Computed values

* Pb5SnTe6 in P2/m, S substituting for Te (site 2 of 4), 1 in 12: r2SCAN substitution energy -0.13 eV
* AgS$_2$ (silver sulfide) in Cc, monoclinic: OFR2 computed largest energy gap near the Fermi level 1.571 eV, computed energy of the lowest unoccupied state relative to the highest occupied state 1.571 eV
* YAgSe$_2$ (yttrium silver selenide) in P2$_1$2$_1$2$_1$, orthorhombic, (001) slab, 6.8-Å-thick slab: EV93 computed E$_g$ 2.56 eV
* Fe$_2$Pd$_6$Cu intermetallic in Fmmm, orthorhombic: EAM (force field) shear modulus (VRH average) 52.06 GPa, Young's modulus (Voigt–Reuss–Hill average) 142.3 GPa, Voigt-Reuss-Hill Poisson ratio ν$_{VRH}$ 0.367, polycrystalline longitudinal elastic wave velocity v$_l$ 4.772 km/s, polycrystalline transverse sound velocity 2.189 km/s, Debye temperature from elastic constants 306.0 K
* Ir$_2$Ni$_3$Cu$_3$Al$_8$ intermetallic in P4mm, tetragonal, point defect $\mathrm{Li_{Cu}}$ (next to 8 Al, 1 Cu and 5 Ir), 1 out of 6: HSE06 substitution energy -0.40 eV
* Ag$_2$TcBr$_6$ (silver technetium bromide) in R$\bar{3}$, rhombohedral, nanosheet, thickness 1 layer: HSE06 (remark: doubtful: it includes the strain energy of another functional's geometry) formation enthalpy -0.40 eV/atom
* W2Mo3S4Se6 in Cm, sheet, 2 layers: vdW-DF2 (remark: doubtful) valence band maximum below the vacuum level 5.47 eV
* WMo$_2$Ge$_6$ (tungsten molybdenum germanide) in Fmmm, orthorhombic, (100) slab, 7.0-Å-thick slab: PBEsol γ$_{surf}$ 1.93 J/m2